With DFT (r2SCAN), we obtain for interstitial H near the interface of pseudomorphic Si0.75Ge0.25 on Si(001) (d = 8.3 Å from interface 1 into Si0.75Ge0.25, q = +1: 2 Si neighbours, q = -1: 1 Si neighbours) (remark: one site in one model; shallow levels aren't counted) a stable defect charge at E_F − E_V = 0, with E_V that of Si0.75Ge0.25 of 1 e and a q (E_F at Si0.75Ge0.25 CBM) of -1 e.